First-principles data

| Formula | Space group | System | Method | Remark | Result | measured |
|---|---|---|---|---|---|---|
| MgFe2O4 | Fd-3m | - | r2SCAN+U | - | net magnetization 0.00 μB/atom | saturation moment per atom = 0.157 μB (spinel, 0 K) |
| ternary skutterudite Rh2Ge3Se3 | R-3 | - | derived from AMSET without the carriers' screening of phonons (r2SCAN's bands fitted to HSE06's, with spin-orbit coupling), and from the phonons' Boltzmann equation (r2SCAN) | - | p-type zT_max at 600 K with κ_lat extrapolated from 300 K 0.131 | - |
| Hf3C2As | P6_3/mmc | - | r2SCAN, for the best-conducting or the mean polarisation | above a zero of ε1 at 1.33 eV that is too damped to count | energy ħω_pl of the lowest plasma resonance (highest-conductivity or mean polarisation) 20.93 eV | - |
| Th3WN6 | Cmc2_1 | - | r2SCAN | - | formation energy -1.67 eV per atom | - |
| Zr3ZnN | Cmcm | - | r2SCAN | - | volume per atom 17.1 Å³/atom | - |
| Sc4Hf3O12 | P-1 | temperature: 600 | Boltzmann equation in r2SCAN | - | average phonon broadening relative to mode frequency at 600 K from the BTE with the r2SCAN functional 8.00 % | - |
| RhAl2Si2 | C2/m | - | r2SCAN | - | net magnetization 0.00 μB/atom | - |
| PaHfCo2 | I4/mmm | - | r2SCAN | - | plasma frequency anisotropy ω_p,mid/ω_p,max along the principal axes 1; solar absorptance of a flat surface 40 %; visible light transmission (VLT) at 200 nm film thickness 0.00 %; plasmonic quality factor −ε_1/ε_2 at 555 nm 0.00; reflectance at 555 nm 59 %; reflectance difference between polarizations at 555 nm 1 points | - |